Calculated properties

Compound & Space group & Method & Result \\
\hline
CuVO₄ (copper vanadium oxide) & Imma & GW (G0W0@r2SCAN) & QP weight at the VBM 0.65; Z(CBM) 0.65 \\
SnGe₃Te₄ & R3m & GW (G0W0@HSE06) & QP weight at the VBM 0.78; Z(CBM) 0.78 \\
Ag₂SrGeS₄ & I222 & GW (G0W0@r2SCAN) & QP weight at the VBM 0.77; Z(CBM) 0.80 \\
SnGe7Te8 & R3m & GW (G0W0@r2SCAN) & QP weight at the VBM 0.77; Z(CBM) 0.76; calculated Eg (with SOC) 0.57 eV \\
Sr₃InRhO₆ (strontium indium rhodium oxide) & R3̄c & GW (G0W0@r2SCAN) & QP weight at the VBM 0.75; Z(CBM) 0.82 \\
Mg₂NiO₄ (magnesium nickel oxide) & Imma & GW (G0W0@r2SCAN) & QP weight at the VBM 0.69; Z(CBM) 0.68 \\
Al2O3 & C2/m & GW (G0W0@r2SCAN) & QP weight at the VBM 0.81; Z(CBM) 0.86 \\
AgZn2GaSe4 & Pm & GW (G0W0@HSE06) & QP weight at the VBM 0.77; Z(CBM) 0.80 \\